calcium fluoride (CaF$_2$) (Fm$\bar{3}$m), nearest-neighbor O$_\text{F}$–O$_\text{F}$ pair, q = +2, point group Cs, approximately C_2v by r²SCAN => O-O bond distance at the defect site 1.223 Å, total spin magnetic moment 2 μB
bixbyite indium(III) oxide, nearest-neighbor Ti$_\text{In}$–O$_\text{i}$ pair, charge state +1, C1 symmetry by r²SCAN => O-O bond distance at the defect site 1.461 Å, total spin magnetic moment 0 μB
hydroxylated hexagonal La2O3(0001), with 10.0 OH per nm², surface O atom (bonded to O and 3 La; 2.7 Å below the adsorbate-free surface's top heavy atom) beside reacted ClF3 (split into ClF2 (on La) and F (on La)), coverage 0.83 per nm² by r2SCAN+rVV10 (remark: one of several forms of this termination; the surface is metastable, as it has a lower form; other products may be lower) => bond distance R(O–O) 1.46 Å, minimum O–La bond length 2.41 Å, d$_{max}$(O–La) 2.56 Å
α-aluminum oxide (R$\bar{3}$c), nearest-neighbor Y$_\text{Al}$–O$_\text{i}$ pair, charge state +1, C1 symmetry by r²SCAN => O-O bond distance at the defect site 1.354 Å, total spin magnetic moment 1 μB
bare In0.5Ga0.5As(110), O atom (bonded to O, and to As of the surface) of intact adsorbed O3, coverage 0.69 per nm² by r2SCAN+rVV10 (remark: the alloy is an ordered stand-in; at best metastable, as a reacted form is lower) => bond distance R(O–O) 1.44 Å, adsorbate–surface O–As bond length 1.85 Å, vertical distance above the highest heavy atom of the adsorbate-free surface 0.9 Å
cubic yttria (Ia$\bar{3}$), point defect O$_\text{i}$, charge state 0, C1 symmetry by r²SCAN => O-O bond distance at the defect site 1.476 Å, total spin magnetic moment 0 μB